DFT results

Compound & Symmetry & Method & Result \\
\hline
As2 Cd1 Zn2 & R-3m & LDA & frequency of the lowest Γ-point optical mode (negative values denote imaginary frequencies) -58.98 cm⁻¹ \\
Fe3 Ga1 Pb2 & P6/mmm & PBEsol & mean atomic volume 17.5 Å³ per atom \\